Simulation summary

formula, space group, theory, remark, result
monoclinic HgAlInSe₂Te₂, C2, MACE-MPA-0+D3(BJ) (machine-learned potential), -, G_Hill 16.23 GPa; modulus of elasticity (Hill average) 41.79 GPa; Poisson's ratio (Hill) 0.288; polycrystalline longitudinal sound velocity 3.037 km/s; v_t (polycrystal) 1.658 km/s; Debye temperature from elastic wave velocities 176.5 K
trigonal VTe₂, P3̄m1, LDA, doubtful: the cell is unstable against strain in DFT, G_Hill 25.77 GPa; modulus of elasticity (Hill average) 63.46 GPa; single-crystal elastic constant C11 100.9 GPa; single-crystal elastic constant C12 16.18 GPa; single-crystal elastic constant C13 25.22 GPa; single-crystal elastic constant C33 42.77 GPa